DFT results

a-InGaZnO4 (low density, 5.53 g/cc), Ga atom (bonded to 4 O; 3.09 Å from the defect) at an O vacancy holding one H (charge +1; as H on metal; the missing O was bonded to 1 In, 1 Ga and 1 Zn; nearest metals Ga at 1.7 Å, Zn at 2.0 Å, In at 2.3 Å, Ga at 2.8 Å and Ga at 3.3 Å) / HSE06 on r2SCAN geometries (remark: such values missed their lab check; a learned potential made the glass; includes a lasting rearrangement of the glass) / ⁷¹Ga quadrupolar coupling constant C_Q: 13.9 MHz